an O vacancy near the interface of m-ZrO2(001) on a-SiO2 (0.8 Å into the monoclinic ZrO2 from interface 2, at a site bonded to 2 Zr) was studied in HSE06 hybrid DFT (remark: one site in one model; this method missed its lab check), where its (+2/+1) charge transition level above the VBM of monoclinic ZrO2 equals 3.78 eV, its (+2/+1) trap depth below the conduction band of monoclinic ZrO2 (E_C − E_T) equals 1.43 eV, its thermodynamic transition level ε(+2/+1) relative to the valence band maximum of amorphous SiO2 equals 4.41 eV, its E_CBM(a-SiO2) − ε(+2/+1) equals 3.07 eV, its (+1/0) charge transition level above the VBM of monoclinic ZrO2 equals 4.38 eV and its (+1/0) trap depth below the conduction band of monoclinic ZrO2 (E_C − E_T) equals 0.83 eV.